As₂Te₃ (space group #12), free-standing 2D crystal, 4L by DFT (LDA) => calculated smallest direct gap 0.479 eV; vs lab value: bulk As2Te3 (monoclinic, C2/m): band gap 1.0 eV (0 K)